{"formula": "Sn (100) [I4_1/amd]/TaS2 (0001) [P6_3/mmc] interface, fit 2", "xc": "r²SCAN+rVV10", "work of separation [J m-2]": 0.870, "closest atomic contact across the interface [Å]": 2.74, "work function of the film minus that of the substrate [eV]": -1.87}
{"formula": "Re (0001) [P6_3/mmc]/Mg2V2O7 (001) [P-1] interface", "xc": "r²SCAN+rVV10", "remark": "this method failed a lab check: work of separation", "work of separation [J m-2]": 1.19}
{"formula": "TlIn5S6", "sg": "P2_1/m", "xc": "HSE", "calculated band gap [eV]": 1.72}
{"formula": "BN (0001) [P6_3/mmc] covered by Mo5Si3 (110) [I4/mcm]", "xc": "r²SCAN+rVV10 with HSE06 band edges", "remark": "this method failed a lab check: a barrier's change between two metals on one substrate", "n-type Schottky barrier [eV]": 2.77, "p-type Schottky barrier [eV]": 2.75}
{"formula": "Pb (111)/rutile-type MgF2 (101)", "xc": "r²SCAN+rVV10", "remark": "this method failed a lab check: a work of adhesion's change between two substrates", "work of separation [J m-2]": 0.300, "W_adh (upper limit 2 × metal surface energy) [J m-2]": 0.299, "wetting angle [degrees]": 111}
{"formula": "ZrTe2 (0001) [P-3m1]/BaTiO3 (100) [Amm2] interface", "xc": "r²SCAN+rVV10", "closest atomic contact across the interface [Å]": 3.47, "interface dipole [eV]": 1.76}
{"formula": "ordered Hf0.5Zr0.5N", "sg": "P4/mmm", "case": "(110) surface plane", "xc": "GGA-PBEsol", "specific surface energy [J m-2]": 1.67}
{"formula": "Sc5C", "sg": "R-3m", "xc": "r²SCAN", "remark": "the magnetic order is undecided", "magnetization M [μB/atom]": 0.39}
{"formula": "Mg (0001) [P6_3/mmc]/ScPtSb (100) [F-43m] interface, fit 3", "xc": "r²SCAN+rVV10", "closest atomic contact across the interface [Å]": 2.54, "interface dipole [eV]": -0.200}
{"formula": "InSb0.625As0.375–Ga0.4375In0.5625Sb heterointerface on InSb0.625As0.375(001)", "xc": "HSE06 + spin-orbit coupling", "remark": "a layer has next to no gap", "conduction band offset E_c(second layer) − E_c(first layer) [eV]": 0.323, "valence band offset E_v(first layer) − E_v(second layer) [eV]": -0.151, "calculated band gap E_g of the first layer [eV]": -0.0267, "calculated band gap E_g of the second layer [eV]": 0.145}
{"formula": "ZrO2 (110) [Fm-3m]/AlAs (110) [F-43m] interface", "xc": "r²SCAN+rVV10", "work of separation [J m-2]": 1.25, "closest atomic contact across the interface [Å]": 1.74, "interface dipole [eV]": -2.50}
{"formula": "Fm-3m TiN(100) on R-3m Sb2Te3(0001)", "xc": "r²SCAN+rVV10", "remark": "this method failed a lab check: work of separation", "work of separation [J m-2]": 0.607}